DFT results

Q: What does DFT (LDA) give for FeO [#119] (at a pressure of 3 GPa)?
A: The computed band-gap energy is 0.00 eV.

Task: estimate the DFT-PBEsol result for Ti2TaCo3 [#8].
Answer: average DOS within approximately ±0.4 eV of the Fermi level 0.993 states/eV per atom